bcc Nb, +1.6% biaxial strain in the (110) plane by r²SCAN -> density of states within about 0.2 eV of the Fermi level 1.487 states/eV per atom, mean Fermi velocity 5.652 10⁵ m/s, energy relative to the unstrained cell 2.816 meV/atom, mean in-plane stress, positive in tension 1.462 GPa
NbPt10Ti in C2/m, no. 12 by BEEF-vdW -> density of states within about 0.4 eV of the Fermi level 0.817 states/eV per atom
Ta3Co4Ge4 in Immm by PET-OMat-S (machine-learned potential) -> energy of formation -0.30 eV/atom
hexagonal NiO3Sr in P6_3/mmc, no. 194, +2.4% biaxial strain in the (11-20) plane, other dimensions held by DD-RSH-CAM -> theoretical smallest direct gap 4.252 eV
B6Nb5 in Cmmm, no. 65, -0.8% biaxial strain in the (100) plane by mBEEF -> density of states within about 0.4 eV of the Fermi level 0.267 states/eV per atom
Fe3GeO4 in I-42m by r²SCAN (remark: not the ground state) -> theoretical band gap 0.00 eV
FH6NSi in R3m, no. 160, at 2 GPa by HSE06+D3 -> lattice constant a 4.489 Å, density 1.342 g/cm³, mean distance to the nearest neighbour 1.294 Å, longest distance from H to its first shell of neighbours 1.466 Å, change in volume -9.694 %
Al2CoCu2 in I4/mmm, no. 139 by GGA-PBEsol -> volume 12.7 Å³/atom
CuNi2 in P-3m1, no. 164 by revTPSS -> volume 10.6 Å³/atom
S3SeZr2 in C2/m, no. 12 by rev-vdW-DF2 -> mean electron mass 0.44 m_e
Ba2BiCa2SbSe in I4mm, no. 107 by r²SCAN -> hole mass (harmonic mean over directions) 0.460 m_e
BeGe2N4Zn in Ama2, no. 40 by r²SCAN (remark: doubtful: two programs disagree under PBEsol) -> energy of formation -0.48 eV/atom
Ca2Cl2CuO2 in I4/mmm, no. 139 by GGA-PBEsol -> density of states within about 0.2 eV of the Fermi level 0.125 states/eV per atom
CdSeSnTe in P6_3mc, no. 186 by r2SCANh -> theoretical band gap 0.92 eV
As2Te3 in R-3c by r²SCAN -> density 5.806 g/cm³, mean distance to the nearest neighbour 2.837 Å, lattice constant a 7.228 Å, lattice constant c 20.20 Å, mean distance from the As site to its 6 nearest neighbours 2.908 Å; vs measured: As2Te3 (monoclinic, C2/m): density 6.25 g/cm³
6H-CSi in P6_3mc, no. 186 by r²SCAN -> hole mass (harmonic mean over directions) 0.600 m_e, median energy of the optical transitions 8.018 eV; vs measured: hole mass 1 m_e (6H)